Computed values

the gas-phase dissociative ionization e⁻ + mmp → CH3OCH2C(O)CH3⁺ + CH3 + 2 e⁻, parent molecule: 1-methoxy-2-methyl-2-propoxyl radical / ωB97M-V//ωB97X-D3(BJ) (remark: not checked against measurements) / thermochemical threshold energy at 0 K: 9.18 eV
gas-phase ion-pair formation e⁻ + Ga(acac)3 → Ga(acac)2⁺ + acac⁻ + e⁻, acac: acetylacetonato / B2GP-PLYP-D3(BJ)//ωB97X-D3(BJ) (remark: not checked against measurements) / thermochemical threshold energy at 0 K: 6.07 eV
electron-impact ion-pair formation from gas-phase ZrF₂(OH) giving ZrF(OH)⁺ and F⁻ / B2GP-PLYP-D3(BJ)//ωB97X-D3(BJ) (remark: not checked against measurements) / thermochemical threshold energy at 0 K: 10.26 eV
dissociative electron capture by gaseous SbOBr to give SbO⁻ and atomic bromine / ωB97M-V//ωB97X-D3(BJ) (remark: not checked against measurements) / thermochemical threshold energy at 0 K: 1.23 eV
gas-phase dissociative ionization e⁻ + Zn(CH2tBu)Cl → Zn(CH2tBu)⁺ + Cl + 2 e⁻ / PBE0-D3(BJ)//ωB97X-D3(BJ) (remark: not checked against measurements) / thermochemical threshold energy at 0 K: 11.32 eV
gas-phase electron-impact dissociative ionization e + ZnI₂ → ZnI⁺ + I + 2e / ωB97M-V//ωB97X-D3(BJ) (remark: not checked against measurements) / thermochemical threshold energy at 0 K: 11.41 eV
gas-phase dissociative ionization e⁻ + SiCpF2 → SiCpF + F⁺ + 2 e⁻ / ωB97M-V//ωB97X-D3(BJ) (remark: not checked against measurements) / thermochemical threshold energy at 0 K: 21.56 eV
the gas-phase dissociative ionization e⁻ + RhCp(NH3) → Rh(NH3) + Cp⁺ + 2 e⁻ / r²SCAN-D4//ωB97X-D3(BJ) (remark: not checked against measurements) / thermochemical threshold energy at 0 K: 11.71 eV
gas-phase dissociative electron attachment e⁻ + GaBr3(OMe2) → GaBr3⁻ + Me2O / r²SCAN-D4//ωB97X-D3(BJ) (remark: not checked against measurements) / thermochemical threshold energy at 0 K: -1.18 eV
the gas-phase ion-pair formation e⁻ + Fe(CO)4(OH2) → Fe(CO)4⁻ + H2O⁺ + e⁻ / PBE0-D3(BJ)//ωB97X-D3(BJ) (remark: not checked against measurements; the double hybrid and the other functionals disagree) / thermochemical threshold energy at 0 K: 10.51 eV
the gas-phase dissociative electron attachment e⁻ + MoO(Me-amd) → Mo(Me-amd)⁻ + O, Me-amd: N,N'-dimethylacetamidinato / PBE0-D3(BJ)//ωB97X-D3(BJ) (remark: not checked against measurements; a ground state's spin is unsure) / thermochemical threshold energy at 0 K: 6.52 eV
gas-phase ion-pair formation e⁻ + CoH(chd) → Co(chd)⁺ + H⁻ + e⁻, chd: 1,3-cyclohexadiene / PBE0-D3(BJ)//ωB97X-D3(BJ) (remark: not checked against measurements) / thermochemical threshold energy at 0 K: 8.24 eV
gas-phase dissociative electron attachment e⁻ + PH2(tBu) → PH(tBu) + H⁻ / ωB97M-V//ωB97X-D3(BJ) (remark: not checked against measurements) / thermochemical threshold energy at 0 K: 2.72 eV
the gas-phase dissociative ionization e⁻ + GeBrI2 → GeI2 + Br⁺ + 2 e⁻ / ωB97M-V//ωB97X-D3(BJ) (remark: not checked against measurements) / thermochemical threshold energy at 0 K: 13.28 eV
gas-phase reaction e + CF₃OCH₃ → OCH₃⁺ + CF₃⁻ + e (ion-pair formation, rearranged cation), parent molecule: methyl trifluoromethyl ether / B2GP-PLYP-D3(BJ)//ωB97X-D3(BJ) (remark: not checked against measurements) / thermochemical threshold energy at 0 K: 9.88 eV
gas-phase formation of a rearranged O₂CH⁺ ion via e⁻ + Mg(O₂CH)₂ → Mg(O₂CH) + O₂CH⁺ + 2e⁻ / r²SCAN-D4//ωB97X-D3(BJ) (remark: not checked against measurements) / thermochemical threshold energy at 0 K: 13.08 eV
gas-phase DI process e⁻ + HNO₃ → NO₃⁺ (weakly associated fragments) + H + 2e⁻, parent molecule: nitric acid / PBE0-D3(BJ)//ωB97X-D3(BJ) / thermochemical threshold energy at 0 K: 15.86 eV
the gas-phase dissociative ionization e⁻ + CHF2CF2CHF2 → CHF2CF2 + CHF2⁺ + 2 e⁻, parent molecule: 1,1,2,2,3,3-hexafluoropropane / PBE0-D3(BJ)//ωB97X-D3(BJ) / thermochemical threshold energy at 0 K: 12.49 eV
gas-phase electron-impact dissociative ionization e + TaH₂Cl₃ → TaHCl₃⁺ + H + 2e / CCSD(T)//ωB97X-D3(BJ) (remark: not checked against measurements) / thermochemical threshold energy at 0 K: 9.91 eV
the gas-phase ion-pair formation e⁻ + InH2 → InH⁺ + H⁻ + e⁻ / B2GP-PLYP-D3(BJ)//ωB97X-D3(BJ) (remark: not checked against measurements) / thermochemical threshold energy at 0 K: 8.74 eV
the gas-phase dissociative ionization e⁻ + Sn(nBu)Cl3 → SnCl3⁺ + nBu + 2 e⁻ / PBE0-D3(BJ)//ωB97X-D3(BJ) (remark: not checked against measurements) / thermochemical threshold energy at 0 K: 11.43 eV
gas-phase ion-pair formation e⁻ + AlMe2(CH2Ph) → AlMe(CH2Ph)⁺ (rearranged) + CH3⁻ + e⁻ / B2GP-PLYP-D3(BJ)//ωB97X-D3(BJ) (remark: not checked against measurements) / thermochemical threshold energy at 0 K: 9.26 eV
dissociative electron attachment to gas-phase TaHCl₃ yielding H⁻ and TaCl₃ / PBE0-D3(BJ)//ωB97X-D3(BJ) (remark: not checked against measurements; a ground state's spin is unsure) / thermochemical threshold energy at 0 K: 2.21 eV
gas-phase dissociative electron attachment e⁻ + GaMe2(SiH3) → GaMe2⁻ + SiH3 / CCSD(T)//ωB97X-D3(BJ) (remark: not checked against measurements) / thermochemical threshold energy at 0 K: 1.93 eV
the gas-phase dissociative electron attachment e⁻ + MoCpBr → MoBr⁻ + Cp / B2GP-PLYP-D3(BJ)//ωB97X-D3(BJ) (remark: not checked against measurements) / thermochemical threshold energy at 0 K: 2.88 eV
the gas-phase ion-pair formation e⁻ + IrClBr2 → IrBr2⁺ + Cl⁻ + e⁻ / CCSD(T)//ωB97X-D3(BJ) (remark: not checked against measurements; a ground state's spin is unsure) / thermochemical threshold energy at 0 K: 8.63 eV
the gas-phase ion-pair formation e⁻ + BMe → B⁺ + CH3⁻ + e⁻ / ωB97M-V//ωB97X-D3(BJ) (remark: not checked against measurements) / thermochemical threshold energy at 0 K: 12.25 eV
gas-phase dissociative ionization e⁻ + SiMe2(OSiMe3) → SiMe2⁺ + OSiMe3 + 2 e⁻ / ωB97M-V//ωB97X-D3(BJ) (remark: not checked against measurements) / thermochemical threshold energy at 0 K: 12.15 eV
the gas-phase dissociative ionization e⁻ + B(OEt) → B⁺ + OEt + 2 e⁻ / PBE0-D3(BJ)//ωB97X-D3(BJ) (remark: not checked against measurements; a structure keeps a stray imaginary mode) / thermochemical threshold energy at 0 K: 14.73 eV
gas-phase reaction e + Si(SiH₃) → Si⁺ + SiH₃ + 2e / CCSD(T)//ωB97X-D3(BJ) (remark: not checked against measurements) / thermochemical threshold energy at 0 K: 10.59 eV
gas-phase dissociative ionization e⁻ + SnF4(thf) → SnF4⁺ + THF + 2 e⁻, thf: tetrahydrofuran / B2GP-PLYP-D3(BJ)//ωB97X-D3(BJ) (remark: not checked against measurements) / thermochemical threshold energy at 0 K: 15.34 eV
dissociative electron capture by gaseous TiHCl₃ to give TiCl₃⁻ and atomic hydrogen / B2GP-PLYP-D3(BJ)//ωB97X-D3(BJ) (remark: not checked against measurements) / thermochemical threshold energy at 0 K: 0.16 eV